When a Si dangling bond (backed by three C) with N in place of the Si near the interface of SiO2 on 4H-SiC(11-20) (0.8 Å into the 4H-SiC from interface 2) is calculated with HISS (remark: one site in one model; shallow levels aren't counted), the lowest-formation-energy charge state with the Fermi level at the valence band edge of 4H-SiC is 1 e and the thermodynamically stable charge state with the Fermi level at the 4H-SiC CBM is 0.00 e.